Calculated properties

| crystal | space group | case | method | result |
|---|---|---|---|---|
| AlIn5N4P2 | P3m1 | [11-20] axis strained uniaxially by +1% | PET-OMat-S (machine-learned potential) | volume per atom 18.2 A^3/atom |
| Bi2Si3O9 | P63/m | -0.75% biaxial strain parallel to (10-10) | GGA-PBEsol | calculated band-gap energy 3.45 eV |
| AlZn3Pt4 | I4/mmm | - | GGA-PBEsol | elastic stiffness constant C33 265.9 GPa; elastic stiffness constant C44 85.20 GPa; ν_H 0.326; longitudinal wave velocity of the polycrystalline aggregate 4.580 km s⁻¹; polycrystalline shear wave velocity 2.328 km s⁻¹; Debye characteristic temperature from elastic data 322.2 K |
| Ti2SbBi | R-3m | - | HSE | lowest Γ-point phonon frequency excluding acoustic modes (imaginary reported as negative) 110.2 cm⁻¹ |